Calculated properties

Task: estimate the HSE06 (partly with r2SCAN force constants) + T-matrix and Boltzmann transport result for Si replacing B in c-BN (net charge +1 per defect, number density 1 x 10^20/cm^3, scattering by free charge carriers excluded) (remark: the same calculation in r2SCAN missed its lab check on dopants that give free carriers; the defect's scattering is probably a little low).
Answer: κ_ph at T = 200 K 1100 W/(m·K), κ_ph at T = 400 K 424 W/(m·K) and κ_ph at T = 600 K 328 W/(m·K)

Task: estimate the r2SCAN + T-matrix and Boltzmann transport result for C replacing N in beta-Si3N4 (space group P63/m, no. 176) (neutral defect with 1 unpaired electron, 2c nitrogen position on the 3-fold axis, 1e20 defects per cm³, direction-averaged) (remark: this method missed its lab check; leaves out scattering by the defect's spin or reorientation; this method makes the pure crystal's conductivity far too high).
Answer: κ_ph at T = 200 K 309 W/(m·K), κ_ph at T = 400 K 124 W/(m·K) and κ_ph at T = 600 K 75.7 W/(m·K)

Q: What does r2SCAN + T-matrix and Boltzmann transport give for Co replacing Si in zincblende SiC (net charge +1 per defect, number density 1 x 10^20/cm^3, scattering by free charge carriers excluded) (remark: this method missed its lab check on dopants that give free carriers; the defect's scattering is probably a little low; may not be converged in the phonon mesh)?
A: The κ_ph at T = 200 K is 428 W/(m·K), the κ_ph at T = 400 K is 208 W/(m·K) and the κ_ph at T = 600 K is 142 W/(m·K).

Task: estimate the HSE06 (partly with r2SCAN force constants) + T-matrix and Boltzmann transport result for an interstitial Cu atom in InP (net charge +1 per defect, number density 1 x 10^20/cm^3, scattering by free charge carriers excluded) (remark: the same calculation in r2SCAN missed its lab check on dopants that give free carriers; the defect's scattering is probably a little low; rough, as it relaxed to another structure than r2SCAN's; that move may be an artifact of one k-point).
Answer: κ_ph at T = 200 K 40.1 W/(m·K), κ_ph at T = 400 K 21.7 W/(m·K) and κ_ph at T = 600 K 14.9 W/(m·K)

Q: What does r2SCAN + T-matrix and Boltzmann transport give for Ti replacing Al in zincblende AlP (net charge +1 per defect, number density 1 x 10^20/cm^3, scattering by free charge carriers excluded) (remark: this method missed its lab check on dopants that give free carriers; the defect's scattering is probably a little low)?
A: The κ_ph at T = 200 K is 86.7 W/(m·K), the κ_ph at T = 400 K is 46.5 W/(m·K) and the κ_ph at T = 600 K is 32.2 W/(m·K).

Q: What does r2SCAN + T-matrix and Boltzmann transport give for Mo on Si's site in diamond cubic Si (space group Fd-3m) (neutral, 2 unpaired electrons, 1e20 defects/cm³) (remark: this method missed its lab check; leaves out scattering by the defect's spin or reorientation)?
A: The κ_ph at T = 200 K is 102 W/(m·K), the κ_ph at T = 400 K is 57.4 W/(m·K) and the κ_ph at T = 600 K is 41.0 W/(m·K).

Task: estimate the r2SCAN + T-matrix and Boltzmann transport result for an interstitial Li atom in α-Al2O3 (space group R-3c, no. 167) (+1 charge state, 1 × 10²⁰ defects per cm³, excluding scattering by free carriers, isotropic average) (remark: this method missed its lab check on dopants that give free carriers; the defect's scattering is probably a little low).
Answer: κ_ph at T = 200 K 68.2 W/(m·K), κ_ph at T = 400 K 25.4 W/(m·K) and κ_ph at T = 600 K 16.4 W/(m·K)

Q: What does HSE06 (partly with r2SCAN force constants) + T-matrix and Boltzmann transport give for N replacing O in alpha-Ga2O3 (-1 charge state, 1 × 10²⁰ defects per cm³, excluding scattering by free carriers, isotropic average) (remark: the same calculation in r2SCAN missed its lab check on dopants that give free carriers; the defect's scattering is probably a little low)?
A: The κ_ph at T = 200 K is 24.1 W/(m·K), the κ_ph at T = 400 K is 10.4 W/(m·K) and the κ_ph at T = 600 K is 6.82 W/(m·K).